DFT results

a stack of amorphous Al2O3 between Mo(110) electrodes, interface 2
functional: r²SCAN
remark: one small model of the interface; the same calculation in HSE06 failed its lab check on electron barriers
barrier for holes between the metal Fermi level and the oxide valence band edge: 2.99 eV

amorphous HfO₂ layer between TaN(001) electrodes, interface 2
functional: HSE
remark: one small model of the interface; this method failed its lab check on electron barriers
barrier for holes between the metal Fermi level and the oxide valence band edge: 4.45 eV

TiN(001)/amorphous ZrO₂/TiN(001) structure with its oxygen content raised by 5.2 atoms per nm², interface 1
functional: LAK
remark: one small model of the interface; the same calculation in HSE06 failed its lab check on electron barriers
barrier for holes between the metal Fermi level and the oxide valence band edge: 2.32 eV

a stack of amorphous Al2O3 between TaN(001) electrodes, interface 1
functional: GGA-PBEsol
remark: one small model of the interface; the same calculation in HSE06 failed its lab check on electron barriers
barrier for holes between the metal Fermi level and the oxide valence band edge: 3.54 eV

amorphous HfO₂ between (0001)-oriented ruthenium electrodes, interface 2
functional: r²SCAN
remark: one small model of the interface; the same calculation in HSE06 failed its lab check on electron barriers
barrier for holes between the metal Fermi level and the oxide valence band edge: 2.27 eV

amorphous HfO₂ layer between TiN(001) electrodes, interface 1
functional: HSE
remark: one small model of the interface; this method failed its lab check on electron barriers
barrier for holes between the metal Fermi level and the oxide valence band edge: 4.24 eV

amorphous Al₂O₃ between (0001)-oriented ruthenium electrodes, interface 2
functional: HSE
remark: one small model of the interface; run without spin; this method failed its lab check on electron barriers
barrier for holes between the metal Fermi level and the oxide valence band edge: 3.43 eV

a stack of monoclinic HfO2(010) between W(110) electrodes with 5.6 more O per nm², interface 2
functional: HSE
remark: one small model of the interface; this method failed its lab check on electron barriers
barrier for holes between the metal Fermi level and the oxide valence band edge: 3.73 eV

a stack of orthorhombic Hf0.5Zr0.5O2 between TiN(111) electrodes with 5.6 more O per nm², interface 2
functional: LAK
remark: one small model of the interface; the same calculation in HSE06 failed its lab check on electron barriers
barrier for holes between the metal Fermi level and the oxide valence band edge: 3.83 eV

W(110)/amorphous SiO₂/W(110) structure with its oxygen content raised by 1.8 atoms per nm², interface 2
functional: r²SCAN
remark: one small model of the interface; the same calculation in HSE06 failed its lab check on electron barriers
barrier for holes between the metal Fermi level and the oxide valence band edge: 3.79 eV

stack of monoclinic HfO2(001) between Ti3AlC(001) electrodes, interface 2
functional: r²SCAN
remark: one small model of the interface; the same calculation in HSE06 failed its lab check on electron barriers
barrier for holes between the metal Fermi level and the oxide valence band edge: 4.01 eV

amorphous HfO₂ between (111)-oriented platinum electrodes, interface 1
functional: r²SCAN
remark: one small model of the interface; the same calculation in HSE06 failed its lab check on electron barriers
barrier for holes between the metal Fermi level and the oxide valence band edge: 1.75 eV

TaN(001)/amorphous SiO₂/TaN(001) structure with its oxygen content raised by 4.0 atoms per nm², interface 2
functional: LAK
remark: one small model of the interface; the same calculation in HSE06 failed its lab check on electron barriers
barrier for holes between the metal Fermi level and the oxide valence band edge: 3.54 eV

Mo(110)/amorphous SiO₂/Mo(110) structure with its oxygen content raised by 1.8 atoms per nm², interface 1
functional: r²SCAN
remark: one small model of the interface; the same calculation in HSE06 failed its lab check on electron barriers
barrier for holes between the metal Fermi level and the oxide valence band edge: 3.66 eV

stack of amorphous HfO2 and amorphous SiO2 between TiN(001) electrodes with 1.7 more O per nm², interface 1 (with the amorphous HfO2)
functional: r²SCAN
remark: one small model of the interface; the same calculation in HSE06 failed its lab check on electron barriers
barrier for holes between the metal Fermi level and the oxide valence band edge: 3.34 eV

a stack of amorphous ZrO2 between Pt(111) electrodes, interface 2
functional: LAK
remark: one small model of the interface; run without spin; the same calculation in HSE06 failed its lab check on electron barriers
barrier for holes between the metal Fermi level and the oxide valence band edge: 1.50 eV

a stack of amorphous Al2O3 between TiN(001) electrodes, interface 1
functional: LAK
remark: one small model of the interface; the same calculation in HSE06 failed its lab check on electron barriers
barrier for holes between the metal Fermi level and the oxide valence band edge: 4.20 eV

Ru(0001)/amorphous SiO₂/Ru(0001) structure with its oxygen content raised by 1.1 atoms per nm², interface 2
functional: LAK
remark: one small model of the interface; the same calculation in HSE06 failed its lab check on electron barriers
barrier for holes between the metal Fermi level and the oxide valence band edge: 3.51 eV

stack of monoclinic HfO2(010) between Mo(110) electrodes, interface 2
functional: LAK
remark: one small model of the interface; the same calculation in HSE06 failed its lab check on electron barriers
barrier for holes between the metal Fermi level and the oxide valence band edge: 3.53 eV

amorphous Ta₂O₅ layer between TiN(001) electrodes, interface 2
functional: GGA-PBEsol
remark: one small model of the interface; the same calculation in HSE06 failed its lab check on electron barriers
barrier for holes between the metal Fermi level and the oxide valence band edge: 2.69 eV

W(110)/amorphous Al₂O₃/W(110) structure with its oxygen content raised by 6.2 atoms per nm², interface 1
functional: r²SCAN
remark: one small model of the interface; the same calculation in HSE06 failed its lab check on electron barriers
barrier for holes between the metal Fermi level and the oxide valence band edge: 3.26 eV

stack of orthorhombic Hf0.5Zr0.5O2 between W(001) electrodes, interface 1
functional: GGA-PBEsol
remark: one small model of the interface; the same calculation in HSE06 failed its lab check on electron barriers
barrier for holes between the metal Fermi level and the oxide valence band edge: 3.28 eV